formula  symmetry  system  functional  remark  result
Ti<sub>2</sub>PdSi<sub>2</sub>  P4/mbm  neutral Si<sub>Pd</sub> center, 30 atoms per supercell  HSE06 hybrid DFT  -  density of states within about 0.4 eV of the Fermi level 0.420 states/eV per atom
Ti<sub>5</sub>TaSb<sub>2</sub>  P-4m2  neutral Ti<sub>Ta</sub> center, 32 atoms per supercell  r2SCAN+SOC  -  density of states within about 0.4 eV of the Fermi level 1.323 states/eV per atom
MgMo<sub>4</sub>Ir<sub>5</sub>  P4/mmm  -  TM  doubtful  density of states within about 0.4 eV of the Fermi level 0.653 states/eV per atom
Mn<sub>4</sub>Co<sub>3</sub>CuZn<sub>8</sub>  Fmmm  -  DFT (PBEsol)  -  density of states within about 0.4 eV of the Fermi level 0.634 states/eV per atom; spin polarisation near the Fermi level -46.40 %; largest spin moment on one atom 2.985 μB
Sr<sub>3</sub>Ag<sub>8</sub>Sn  Cm  neutral V<sub>Ag</sub> center (site 1 of 4), 36 atoms per supercell  r2SCAN+SOC  -  density of states within about 0.4 eV of the Fermi level 0.388 states/eV per atom
Ca<sub>2</sub>GaAl<sub>2</sub>  C2/m  Zn<sub>Ga</sub> center, on 1 of 6 sublattice sites  r2SCAN+rVV10  -  density of states within about 0.4 eV of the Fermi level 0.436 states/eV per atom
SrAuAs  P-6m2  neutral As<sub>i</sub> center, 36 atoms per supercell  HSE06 hybrid DFT  -  density of states within about 0.4 eV of the Fermi level 0.119 states/eV per atom
lanthanum monosilicide  P2<sub>1</sub>/m  -  HSE06 hybrid DFT  -  density of states within about 0.4 eV of the Fermi level 0.633 states/eV per atom
TiGa  P-1  neutral Ga<sub>i</sub> center, 32 atoms per supercell  HSE06 hybrid DFT  -  density of states within about 0.4 eV of the Fermi level 0.498 states/eV per atom
MgLa<sub>2</sub>Sn<sub>9</sub>  P4/mmm  Ga<sub>Sn</sub> center (site 3 of 4), on 1 of 18 sublattice sites  rev-vdW-DF2  -  density of states within about 0.4 eV of the Fermi level 0.531 states/eV per atom
Ti6VRh5  C2/m  Ni substituting for Rh (next to 4 Rh, 8 Ti and 2 V), 1 in 15  r2SCAN+rVV10  -  density of states within about 0.4 eV of the Fermi level 0.827 states/eV per atom
Sc<sub>5</sub>CO<sub>5</sub>  C2/m  -  DFT (PBEsol)  -  density of states within about 0.4 eV of the Fermi level 0.177 states/eV per atom; shear modulus (Hill average) 115.7 GPa; Young's modulus (Hill average) 283.2 GPa; Poisson's ratio (Hill average) 0.224; longitudinal speed of sound in a polycrystal 8.913 km/s; transverse speed of sound in a polycrystal 5.318 km/s
La2Cu4Ge3As  P4mm  Bi substituting for Ge (site 1 of 3), 1 in 9  SG4  -  density of states within about 0.4 eV of the Fermi level 0.317 states/eV per atom
RhCuAg<sub>7</sub>  Imm2  -  DFT (PBEsol)  -  density of states within about 0.4 eV of the Fermi level 0.451 states/eV per atom; shear modulus (Hill average) 38.41 GPa; Young's modulus (Hill average) 105.3 GPa; highest zone-centre vibration of the computed cell 183.5 cm⁻¹; energy of mixing from RhCu8 and RhAg8 in the I4/mmm structure 35.40 meV/atom; Poisson's ratio (Hill average) 0.370
SrZn<sub>4</sub>Si<sub>3</sub>  P4/mmm  neutral Si<sub>Zn</sub> center, 32 atoms per supercell  r2SCAN meta-GGA  -  density of states within about 0.4 eV of the Fermi level 0.184 states/eV per atom
V6CrFe  P4/mmm  -  r2SCAN meta-GGA  -  density of states within about 0.4 eV of the Fermi level 1.072 states/eV per atom